Computed values

* amorphous InGaZnO4 (cooled at 3 K/ps), O atom (neighbours Ga at 1.82 Å (which has 4 O), Zn at 1.98 Å (5 O), Zn at 2.03 Å (4 O), In at 2.24 Å (6 O); 2.3 Å from the defect) at an O vacancy (charge +2; the missing O was bonded to 2 Ga and 2 Zn; nearest metals Ga at 2.1 Å, Zn at 2.2 Å, Zn at 2.3 Å, Ga at 2.3 Å and In at 3.4 Å): LAK with a full core hole on r2SCAN geometries (remark: such values missed their lab check; a learned potential made the glass) chemical shift of the O K absorption edge onset vs. the same atom with the defect absent -0.39 eV, O K-edge XANES centroid shift (same atom, with defect minus without) -0.36 eV